First-principles data

Ge3Si (space group R3m), -2.4% biaxial strain in the (11-20) plane | PBEsol | lattice parameter a: 3.918 Å | c-axis length: 18.98 Å | D_calc: 4.768 g/cm^3 | mean nearest-neighbour distance: 2.379 Å | smallest first-neighbour distance of silicon: 2.365 Å | longest Si bond length in the first coordination shell: 2.410 Å
HfRu2NiSi4 (space group Pm, No. 6) | r²SCAN | lattice parameter a: 6.033 Å | b-axis length: 3.074 Å | c-axis length: 6.188 Å | D_calc: 7.987 g/cm^3 | mean nearest-neighbour distance: 2.357 Å | ∠(a, c) of the conventional cell: 91.75 degrees
BaPbRu2O6 (space group P4/mmm, No. 123) | PBE | lattice parameter a: 4.024 Å | c-axis length: 7.994 Å | D_calc: 8.245 g/cm^3 | mean nearest-neighbour distance: 2.165 Å
La3Co4Pt2Ge6 (space group P4mm, No. 99) | PBE | lattice parameter a: 4.249 Å | c-axis length: 30.06 Å